First-principles data

When an ordered monolayer of the amine C6H7N (R-NH2 → RNH2*, R = phenyl) on bare Mo(110) is calculated with BEEF-vdW on rev-vdW-DF2 geometries (remark: not checked against measurements; a small difference, which magnifies errors), the reaction energy per added molecule (on going from 4.09 to 4.77 per nm², negative if favourable) is -0.7 eV. We ran r²SCAN on a Si dangling bond (backed by three Si, a centre of the Pb family) near the interface of SiO<sub>2</sub> on (001)-oriented Si (0.9 Å into the Si from interface 1, total charge 0, reaction: Si-H + H′2 → Si-H′ + HH′) (remark: one path at one site in one model; the same calculation in HSE06 missed its lab check) and found that its forward barrier is 2.64 eV, its reverse barrier is 2.50 eV and its reaction energy (final less initial state) is 0.14 eV. When the recoil ejection of Cl from the surface of H-capped Si<sub>0.5</sub>Ge<sub>0.5</sub>(100)-(2×1) surface (one H per dimer atom) in which 4.9 H per nm² have been exchanged for Cl (outward normal impulse on an outermost chlorine atom bound to 1 surface germanium atom, recoil energy 3.997 eV, one trajectory in a 1.22 nm² simulation cell at 0 K) is calculated with r2SCAN molecular dynamics, the gain in potential energy (at 13.2 fs) is 0.96 eV, the gain in potential energy (at 26.4 fs) is 1.89 eV, the gain in potential energy (at 41.8 fs) is 2.56 eV, the gain in potential energy (at 63.8 fs) is 3.06 eV and the gain in potential energy (at 90.2 fs) is 3.32 eV. We ran HSE06 ΔSCF on r2SCAN+rVV10 geometries on a C atom (in C5H12CuNO; bonded to 3 H and C) of the adsorbed product of the step O-H* + Cu(dmap)2 → O-Cu(dmap)* + Hdmap (dmap = 1-dimethylamino-2-propoxo) on (101) face of alpha-cristobalite SiO<sub>2</sub> carrying 4.9 hydroxyls per square nanometre as single silanols (at a coverage of 0.61/nm²) (remark: not checked against measurements; the product may have lower forms) and found that its core-level C 1s binding-energy shift (relative to C bonded to 4 H in gaseous CH4) is 0.05 eV. When a KNbO<sub>3</sub>(001) thin-film capacitor (polar tetragonal P4mm phase) with Ru-terminated RuAl(001) electrodes at zero bias (short circuit) (16 cation planes thick, ending in NbO2 below and KO above, CsCl-type RuAl strained to fit the film, abrupt single-domain model, at the bottom electrode) is calculated with PBEsol on r2SCAN+rVV10 geometries (remark: the same calculation in r2SCAN+rVV10 missed its lab check; the electrode is strained by up to 5.8%; sensitive to the k-mesh; carriers spilled into the film in r2SCAN+rVV10, so barriers and fields reflect a pinned band edge, not the interface; includes any change in the interface's bonding), the change in the electron barrier on polarization switching (pointing away from the electrode minus toward it) is 0.74 eV. We ran DD-r2SCAN on V<sub>Zn</sub>-Cu<sub>Zn</sub> in ZnO (total spin moment of 4 μB in the +1 charge state and 3 μB in the 0 charge state) (remark: the spin is unsure; a lower electronic state was found; the carrier changes its orbital on the way; such barriers missed their lab check, and real ones can be far lower) and found that its Marcus capture barrier (electron capture at charge +1) is 0.76 eV and its Marcus capture barrier (hole capture at charge 0) is 0.00 eV. When an N atom (bonded to 4 Ga at 1.94 to 1.96 Å; 3.2 Å from the defect's centre; 3.5 Å into the GaN from the interface at the N face (000-1) of GaN) at an N vacancy (charge 0; spin moment 1 μB; 3.6 Å into the GaN from the interface at the N face (000-1) of GaN) in a stack of Al<sub>0.25</sub>Ga<sub>0.75</sub>N/GaN(0001) with the Al<sub>0.25</sub>Ga<sub>0.75</sub>N coherently strained to the substrate is calculated with r2SCAN ΔSCF on HSE06 geometries (remark: atoms' shifts narrowly missed their lab check; one small model of the interface; the alloy is an ordered stand-in; the mean of any spin-split line), the core-level N 1s binding-energy shift (relative to the mean line inside the GaN without the defect) is -0.15 eV. When a Mn<sub>Ge</sub> center in alpha-quartz GeO<sub>2</sub> is calculated with r²SCAN, the Bader charge of the Mn atom (defect charge +2) is 2.10 e, the Bader charge of the Mn atom (defect charge +1) is 2.06 e, the Bader charge of the Mn atom (defect charge 0) is 1.97 e and the Bader charge of the Mn atom (defect charge -1) is 1.81 e. When a single W adatom on Al(111) with Ta in a quarter of its top layer is calculated with GGA-PBEsol (remark: not checked against measurements; the adatom is metastable, as it's lower once it enters or rearranges the surface; the added element's arrangement is assumed), the hopping diffusion barrier in the easiest direction is 0.936 eV and the barrier for exchange with a surface atom is 1.133 eV. When the gas-phase ligand exchange WH(O)F3 + BH3 → WH2(O)F2 + BH2F is calculated with ωB97X-D3(BJ), the transition-state entropy at 298 K and 1 bar (relative to the separated reactants, singlet path, step 2 of 2) is -122.6 J/(mol K) and the zero-point contribution to the transition-state enthalpy (relative to the separated reactants, singlet path, step 2 of 2) is 8.0 kJ/mol. We ran HSE06+rVV10 on r2SCAN+rVV10 geometries on one Y atom on free-standing monolayer 1H-MoTe2 with O in place of one Te of the upper face (where it lands from above, in a periodic sheet of 63 atoms) and found that its highest filled level relative to the vacuum (on the atom's side) is -4.31 eV and its lowest empty level relative to the vacuum (on the atom's side) is -3.39 eV. When a Mn<sub>B</sub> center in c-BN (charge +1, spin 1/2, about D2d symmetry, nucleus: N with 3 B at 1.55 to 1.57 Å and 1 Mn at 1.75 Å, 1.75 Å from the atom with the most spin, mean of 4 alike) is calculated with HSE06 (remark: the sign means little, as η is near 1), the quadrupole coupling eQVzz/h of ¹⁴N is -0.21 MHz and the field-gradient asymmetry η is 0.97. We ran r²SCAN on an In atom (neighbours O at 2.08, 2.09, 2.10 and 2.18 Å; nearest metal Ga at 2.96 Å; 1.67 Å from the defect) with the most spin in its sphere at an O vacancy with one H 4.0 Å away (charge 0; as H on metal; the missing O was bonded to 2 In and 2 Ga; the metals nearest to the vacant site are In at 1.7 Å, Zn at 1.8 Å, Ga at 2.2 Å, Ga at 3.2 Å and Ga at 3.6 Å) in a-In–Ga–Zn–O with cation ratio In:Ga:Zn = 2:3:1 (remark: not checked against measurements; a learned potential made the glass; it may ionize in a larger cell; this method's Ga and In couplings were 30 to 70% too small in two measured radicals; the isotropic part lacks core polarization; this form is never the stable one in HSE06) and found that its isotropic ¹¹⁵In hyperfine coupling is 1650 MHz, its principal ¹¹⁵In hyperfine value (smallest in size) is 1578 MHz, its principal ¹¹⁵In hyperfine value (middle in size) is 1587 MHz and its principal ¹¹⁵In hyperfine value (largest in size) is 1785 MHz. When a Pt<sub>i</sub> center in InP (most stable configuration on the diffusion path) is calculated with GGA-PBEsol (remark: the same calculation in r2SCAN missed its lab check), the lowest principal value of the elastic dipole (positive if it expands the crystal) (charge 0) is 4.6 eV, the middle principal value of the elastic dipole (positive if it expands the crystal) (charge 0) is 4.6 eV and the highest principal value of the elastic dipole (positive if it expands the crystal) (charge 0) is 6.4 eV. We ran r²SCAN on a Fe<sub>La</sub> center in hexagonal La<sub>2</sub>O<sub>3</sub> (P-3m1, #164) (total spin moment of 6 μB in the +1 charge state and 5 μB in the 0 charge state) (remark: the spin is unsure; the host itself traps this carrier about as well; this method missed its lab check) and found that its transition level above valence band (+1/0) is 0.06 eV and its transition level below conduction band (+1/0) is 4.16 eV. When Pt(CH<sub>3</sub>)(OH)(CO)<sub>2</sub> + H<sub>2</sub>O → Pt(OH)<sub>2</sub>(CO)<sub>2</sub> + CH<sub>4</sub> (gas-phase protonolysis) is calculated with ωB97M-V//ωB97X-D3(BJ) (remark: this method missed its lab check on activation energies), the activation enthalpy at 298 K (from separated reactants, singlet path) is 211.1 kJ/mol. When a vacancy of Hf next to interstitial H in monoclinic HfO2 (P21/c) (net spin 0 μB at charge +1 and 1 μB at charge 0, in a metastable form at charge 0) is calculated with DD-r2SCAN (remark: a lower electronic state was found; the carrier changes its orbital on the way; one vibration describes it poorly; such barriers missed their lab check, and real ones can be far lower), the Marcus capture barrier (electron capture at charge +1) is 0.13 eV. We ran r2SCAN+rVV10//rev-vdW-DF2 on Al(CH<sub>3</sub>)<sub>2</sub>Cl* → Al(CH<sub>3</sub>)Cl* + CH<sub>3</sub>* on Al-terminated θ-CuAl<sub>2</sub>(001) with 6.8 preadsorbed I atoms per nm² (supercell area of 1.46 nm²) (remark: the same calculation in rev-vdW-DF2 missed its lab check on clean surfaces' barriers; the saddle has no imaginary mode on a rigid slab; the surface itself rearranges; the layer rearranges into a higher form than its reference, and a lower one may exist; it binds differently on the clean surface) and found that its energy of the transition state less that on the clean surface, both relative to the gas is 1.83 eV. We ran r²SCAN on an O atom (bonded to 3 In; 3.62 Å from the defect) at an O vacancy holding one H (charge -1; as H on metal; the missing O was bonded to 3 In and 1 Zn; nearest metals In at 1.7 Å, Zn at 1.7 Å, In at 2.1 Å, In at 2.5 Å and Ga at 3.6 Å) in InGaZnO<sub>4</sub> (amorphous) (remark: such values missed their lab check; a learned potential made the glass; it may ionize in a larger cell; metals trap two of the electrons, and in HSE06 such forms are almost never as stable as charge +1) and found that its quadrupole coupling C_Q of ¹⁷O is 4.91 MHz and its field-gradient asymmetry η is 0.37. When the fcc Cu Σ13 (431)[-111] symmetric tilt GB with Zn at the boundary (Cu-site substitution, solute areal density 1.02 nm⁻²) is calculated with r²SCAN, the shortest Zn-Cu distance is 2.51 Å, the Bader charge of the Zn solute is 0.31 e and the expansion normal to the boundary, relative to the clean one is 0.03 Å. When Co on Si's site in 3C-SiC (F-43m) (net spin 1 μB at charge 0 and 2 μB at charge -1, in a metastable form at charge -1) is calculated with DD-r2SCAN, the mass-weighted displacement ΔQ between the charge states (0/-1) is 0.79 amu^½ Å and the largest displacement of an atom between the charge states (0/-1) is 0.08 Å. When Si<sub>Al</sub>-Si<sub>Al</sub> in sapphire (Al<sub>2</sub>O<sub>3</sub>) (q = -1, S = 1/2, approximately C3 symmetry) is calculated with HSE06 (remark: this charge is never the stable one), the net spin on all the Al atoms is 0.06 electrons, the net spin on all the O atoms is 0.43 electrons and the net spin on all the Si atoms is 0.51 electrons. We ran r²SCAN on interstitial W in amorphous HfO<sub>2</sub> (in charge state +5, E<sub>F</sub> = (E<sub>VBM</sub> + E<sub>CBM</sub>)/2, averaged over the most favourable site per cell) (remark: not checked against measurements; a learned potential made the glass) and found that its solution energy (against bulk W) is 1.32 eV and its solution energy (against a free W atom) is -6.60 eV. When polar orthorhombic (Pca21) Hf0.5Zr0.5O2 with Ba on 3.12% of the cation sites and compensating vacancies on 1.56% of the O sites ((111) film at +3% biaxial strain, one quasi-random Zr16Hf15BaO63 cell, uniform polarization reversal with oxygen crossing the cation planes, through Pbcm) is calculated with r2SCAN+rVV10 (remark: not checked against measurements), the switching barrier is 161.3 meV per formula unit, the energy of the reversed state relative to the start, with the dopants left in place is 2.0 meV per formula unit, the spontaneous polarization (half the charge switched along c) is 72.2 μC/cm² and the spontaneous polarization (normal to the film) is 40.6 μC/cm². When Cl substituting for Al at the Σ3 (111)[1-10] symmetric tilt grain boundary in IrAl with the CsCl structure (one solute atom per 0.62 nm²) is calculated with RPBE (remark: not checked against measurements), the segregation energy from a substitutional site in bulk IrAl (negative if bound) (most stable site) is -1.44 eV. When diffusion of the pair of substitutional Ti and a vacancy on Si sites in bulk C11b WSi2 is calculated with GGA-PBEsol (remark: not checked against measurements), the migration barrier is 1.24 eV. We ran DD-r2SCAN on a Tc<sub>In</sub> center in cubic In<sub>2</sub>O<sub>3</sub> (on In bonded to 6 O at 2.18 Å on average, magnetization 2 μB per cell at charge +2 and 3 μB per cell at charge +1, not the lowest-energy form at charge +2) (remark: the host also self-traps holes; such barriers missed their lab check, and real ones can be far lower) and found that its Marcus capture barrier (hole capture at charge +1) is 0.01 eV. When the etch step (*Si)2(*SiCl)SiCl + HCl(g) → (*Si)(*SiCl)SiCl2 + *SiH (HCl breaking the Si-Si back bond; doped with P; P in place of a subsurface Si, two bonds from the site) on (2×1) Si(100) with one chlorine atom chemisorbed on each atom of the surface dimers (cell area 1.18 nm²) is calculated with r2SCAN+rVV10 (remark: a state is metallic, and so sensitive to the k-mesh), the zero-point correction to the adsorption energy before reaction is 0 eV. When AlSb (F-43m) with Si on 3.12% of the Sb sites (5.4×10²⁰ cm⁻³) (periodic array of neutral dopants, at the undoped r2SCAN+rVV10 lattice, no spin-orbit coupling) is calculated with LAK on r2SCAN geometries (remark: not checked against measurements), the shift of the valence band edge on doping (aligned at the host's cores) is 0.067 eV, the spectral weight kept by the valence band edge is 99 %, the share of the valence band edge on Si is 2.1 %, the shift of the conduction band edge on doping (aligned at the host's cores) is 0.043 eV, the spectral weight kept by the conduction band edge is 100 % and the share of the conduction band edge on Si is 0.6 %. When a surface Ru atom (bonded to O and 9 Ru, and to S of the adsorbate; 1.1 Å below the adsorbate-free surface's top heavy atom; one of 3 alike) beside adsorbed atomic S on Ru(0001) with a quarter monolayer of atomic oxygen adsorbed at hcp hollows in a (2×2) arrangement (at a coverage of 0.99/nm²) is calculated with r2SCAN on r2SCAN+rVV10 geometries, the Bader charge of Ru (ground state) is 0.32 e and the Bader charge of Ru (with the core hole, counting its charge) is -0.02 e. When a V<sub>O</sub> center in zircon-type ZrSiO<sub>4</sub> (total spin moment of 0 μB in the +2 charge state and 1 μB in the +1 charge state) is calculated with r²SCAN (remark: one charge is never the lowest (negative U); such energies were too low in their lab check), the vertical emission energy if radiative (electron capture at charge +2) is 0.81 eV, the vertical photoionization energy (electron release from charge +1) is 5.00 eV, the vertical emission energy if radiative (hole capture at charge +1) is 0.24 eV and the vertical photoionization energy (hole release from charge +2) is 4.43 eV. We ran r2SCAN-D4/SMD//B3LYP-D4 with 12 explicit outer waters on the reduction [MoO<sub>2</sub>Cl<sub>2</sub>(OH)(H<sub>2</sub>O)]⁻ + e⁻ → [MoOCl<sub>2</sub>(OH)<sub>3</sub>]²⁻ in water (remark: the method's mean absolute error on like measurements is 0.30 V) and found that its standard reduction potential vs SHE is -0.26 V.